| compound | case | theory | remark | result |
|---|---|---|---|---|
| a free-standing (112) film of 8 cation layers cut from tetragonal (P42/nmc) Hf0.5Zr0.5O2 | indexed on a 3.6 × 3.6 × 5.2 Å cell, Hf and Zr in alternate planes, with 3 HCl taken up on each face per 37 Å² cell | r²SCAN+rVV10 | not checked against measurements; it may have no barrier to the lower form; only metastable | avg. bond length of surface Cl (bound to 1 cation) 2.60 Å; mean Bader charge on surface chlorine atoms coordinated to 1 cation -0.67 e; average metal–chlorine bond distance for surface Cl bonded to 3 cations 2.71 Å; average q<sub>Bader</sub> of surface Cl bound to 3 cations -0.68 e; average metal–oxygen bond distance for surface O bonded to 3 cations 2.07 Å; average q<sub>Bader</sub> of surface O bound to 3 cations -1.29 e |
| vacuum-separated ZrO<sub>2</sub> (001) slab containing 6 cation planes and constructed from the non-centrosymmetric orthorhombic structure (space group Pca2_1) | polar axis c, each side gains 2 HCl for every 27 Å² cell, face names follow the film's polarization when cut | r²SCAN+rVV10 | not checked against measurements; the film left that phase as it relaxed, and what it became depends on the search | mean bond length of Cl bound to 1 cation (at the polarization's positive face) 2.41 Å; mean Bader charge of Cl bound to 1 cation (at the polarization's positive face) -0.63 e; avg. O bond length (O CN = 4, positive polar face) 2.18 Å; mean Bader partial charge on oxygen atoms bridging 4 cations at the face toward which the polarization points -1.34 e; average cation–OH bond length for 2-fold coordinated OH on the positive polar surface 2.19 Å; mean Bader charge on OH bonded to 2 cations at the positive polar face -0.68 e |